DFT results

formula	space group	method	result
magnesium platinum boride Mg2Pt4B	Cmmm	r2SCAN meta-GGA	states at Fermi level with spin-orbit coupling 0.28 per eV per atom; cohesive energy with spin-orbit coupling 4.92 eV/atom
Sc-Ti-Pt compound Sc2TiPt9	P4/mmm	r2SCAN meta-GGA	states at Fermi level with spin-orbit coupling 0.58 per eV per atom; cohesive energy with spin-orbit coupling 5.96 eV/atom
Ta-Mo-Cr compound Ta6MoCr	I4/mmm	r2SCAN meta-GGA	states at Fermi level with spin-orbit coupling 1.00 per eV per atom
yttrium palladium telluride Y4PdTe	Pnma	r2SCAN meta-GGA	states at Fermi level with spin-orbit coupling 0.60 per eV per atom
calcium platinum aluminum boride Ca2Pt6AlB	R-3m	r2SCAN meta-GGA	states at Fermi level with spin-orbit coupling 0.40 per eV per atom; cohesive energy with spin-orbit coupling 5.31 eV/atom
calcium platinum copper antimonide Ca2Pt4CuSb3	P-4m2	r2SCAN meta-GGA	states at Fermi level with spin-orbit coupling 0.40 per eV per atom
AsSb2Sn6Te3	C2/m	r²SCAN+rVV10	states at Fermi level with spin-orbit coupling 0.55 per eV per atom
skutterudite Ge12Pt4U	-	r2SCAN meta-GGA	states at Fermi level with spin-orbit coupling 0.43 per eV per atom
Sr-Ir-In compound SrIr2In8	Pbam	r2SCAN meta-GGA	states at Fermi level with spin-orbit coupling 0.19 per eV per atom
PdPtCu2	P4/mmm	r2SCAN meta-GGA	states at Fermi level with spin-orbit coupling 0.70 per eV per atom
tantalum chromium silicide TaCrSi	Pnma	r2SCAN meta-GGA	states at Fermi level with spin-orbit coupling 0.22 per eV per atom; cohesive energy with spin-orbit coupling 5.67 eV/atom
Mn-Au-In compound Mn2Au6In	C2/m	r2SCAN meta-GGA	states at Fermi level with spin-orbit coupling 0.34 per eV per atom
Zr-Co-Sn compound Zr18Co5Sn4	Pm	r2SCAN meta-GGA	states at Fermi level with spin-orbit coupling 0.97 per eV per atom
CeCr2IO8	Cmmm	r2SCAN meta-GGA	states at Fermi level with spin-orbit coupling 0.16 per eV per atom
palladium platinum arsenide PdPt3As	Cmcm	r2SCAN meta-GGA	states at Fermi level with spin-orbit coupling 0.46 per eV per atom
At6Cs2KTh	P4/mmm	r²SCAN+rVV10	states at Fermi level with spin-orbit coupling 0.42 per eV per atom